nitrogen substituting for oxygen together with added hydrogen near the amorphous Al$_{2}$O$_{3}$/amorphous InGaZnO$_{4}$ interface, in the amorphous InGaZnO$_{4}$, 6.5 Å away from interface 1 by TASK (remark: one site in one model; the passivant doesn't stay bonded at the defect; includes a wider rearrangement of the stack; the same calculation in HSE06 missed its lab check) => thermodynamic transition level ε(+3/0) relative to the valence band maximum of amorphous InGaZnO$_{4}$ 1.12 eV
α-alumina, Os substitutional on Al, charge 0, spin 1/2, about C3 symmetry, nucleus: O with 3 Al at 1.84 to 2.03 Å and 1 Os at 2.04 Å, 2.04 Å from the atom with the most spin, mean of 3 alike by HSE => smallest-magnitude principal value of the ¹⁷O hyperfine tensor 2.04 MHz, oxygen-17 hyperfine interaction tensor eigenvalue with the middle absolute value 3.11 MHz, ¹⁷O A-tensor eigenvalue of largest magnitude -11.1 MHz, core spin-polarisation contribution to A$_{iso}$(¹⁷O) 2.41 MHz
OH-terminated SiO$_{2}$(101) (α-cristobalite, single silanols, 4.9 OH nm⁻²), etch step (*O)3SiCl + HCl(g) + H2O(g) → (*O)2SiCl2 + *OH + H2O(g) (HCl breaking the Si-O back bond, with H2O as the proton's relay), cell area 1.63 nm² by HSE06-D3(BJ)//r2SCAN+rVV10 (remark: not checked against measurements; a proton is already shared or passed in the adsorbed state) => ΔE$_{ads}$ of the co-adsorbed reactant pair (negative if favorable) -1.34 eV
exchange equilibrium [Ti(PO$_{4}$)(OH)$_{3}$(H$_{2}$O)]^2- + H$_{3}$PO$_{4}$ <=> [Ti(HPO$_{4}$)$_{2}$(OH)$_{2}$(H$_{2}$O)]^2- + H$_{2}$O in aqueous medium, ligand, in any protonation state: phosphate by r2SCAN-D4/SMD//B3LYP-D4 with no outer waters (remark: not checked against measurements, and ωB97M-V/SMD's mean absolute error on binding constants is 9.3 log units) => log K at 25 °C 13.6
gas-phase dissociation PH(NEt2)2 → P(NEt2)2 + H by PBE0-D3(BJ)//ωB97X-D3(BJ) (remark: not checked against measurements) => bond dissociation energy (BDE) at 0 K 3.05 eV
reaction O2* → 2 O* on Ru(10-15) precovered with 2.2 tmm per nm², 1.35 nm² cell, tmm: trimethylenemethane by harmonic transition-state theory on optB88-vdW//rev-vdW-DF2 (remark: the same calculation in rev-vdW-DF2 missed its lab check on clean surfaces' barriers; the layer rearranges into a lower form than its reference; counts from the reactant's rearranged layer; the search may have missed a lower arrangement of the layer; no saddle was found on the path) => base-10 logarithm of the per-site reverse rate constant in s⁻¹ at 300 °C and unit coverages -17.4
first intermediate in the aqueous cleavage of the Sn-O bond of Sn(CH3)(OH)2-OSn(OH)2CH3 (a cluster model of a tin-oxo resist) by H2O2 (keeping its O-O bond), 3 further explicit waters, etchant at 1 mol/L, a path on which the metal first binds the new group; at this point: with the bond whole and a new group other than water on the metal by ωB97M-V/SMD//B3LYP-D4 => Wiberg bond order (WBO) of the tin–oxygen bond to the leaving group 0.36, IAO charge on the leaving O -0.86 e
HfSiO4 (space group I41/amd), Cu on Hf's site, net spin 2 μB at charge -1 and 1 μB at charge -2 by DD-r2SCAN => mass-weighted structural difference ΔQ = (Σ m$_{i}$ ΔR_i²)^½ between charge states -1 and -2 3.02 amu^½ Å, largest atomic displacement between the -1 and -2 charge states 0.30 Å
SiO$_{2}$ on strained Si$_{0.75}$Ge$_{0.25}$(001), lattice-matched in-plane to Si, Si dangling bond (backed by two Si and one Ge, a model of the Pb1 centre) near the interface, 1.0 Å into the Si0.75Ge0.25 from interface 1, total charge 0, reaction: Si• + NH3 → Si-NH2 + H by LC-ωPBE (remark: one path at one site in one model; the bonds that change differ from those named; the released atom ends up bonded, not free; not checked against measurements) => forward reaction barrier 1.89 eV
unpassivated a-InGaZnO$_{4}$ surface, reaction N2H4 → NHNH2* + H* (dissociative adsorption), cell area 1.16 nm² by RPBE//r2SCAN+rVV10 (remark: not checked against measurements; one patch of a glass that a learned potential made) => reactant E$_{ad}$ (negative for exothermic adsorption) -1.26 eV, energy of reaction from isolated reactants to product -0.44 eV, ΔE$_{r}$ (separated reactants → product) at the best site found -0.92 eV
trigonal Cu$_{2}$Al$_{3}$ (space group P-3m1), interstitial O, one host Cu atom pushed out of its lattice position by RPBE (remark: not checked against measurements; a lower pair with a displaced host atom isn't counted) => ΔE$_{f}$ relative to the most stable O site (Cu-rich limit set by E$_{f}$ = 0 for a native defect) 0.00 eV, ΔE$_{f}$ relative to the most stable O site (Al-rich limit set by E$_{f}$ = 0 for a native defect) 0.28 eV, formation energy relative to the most stable O site, at the midpoint of the chemical potential range 0.12 eV
elementary step SiHN(C(CH$_{3}$)(NCH$_{3}$))(CH$_{3}$)* → H* + SiN(C(CH$_{3}$)(NCH$_{3}$))(CH$_{3}$)* on Ni/Si-terminated NiSi(010), axis setting b < a < c by harmonic transition-state theory on rev-vdW-DF2 (remark: this method missed its lab check on barriers) => log10 k$_{f}$(200 °C) in s⁻¹ 8.0, log10 k$_{f}$(300 °C) in s⁻¹ 9.0, log10 k$_{f}$(400 °C) in s⁻¹ 9.7, base-10 logarithm of the per-site reverse rate constant in s⁻¹ at 300 °C and unit coverages 6.1